According to GGA-PBEsol, Cs2BiAsO4 [C2] has a volume of 23.2 Å³/atom.

According to GFN1-xTB (tight binding), trigonal MoSeS [P-3m1] (-1.6% biaxial strain in the (0001) plane) (remark: doubtful: it relaxed to a cell whose proportions differ from the given one's by over 8%) has a volume of 18.5 Å³/atom.

At the rev-vdW-DF2 level, orthorhombic Pb2BiTaO6 [Pmm2] shows a volume of 17.0 Å³/atom.

At the PET-OMAD-S+D3(BJ) (machine-learned potential) level, GaB5N4P2 [Cm] (at 1 GPa) shows a volume of 11.6 Å³/atom.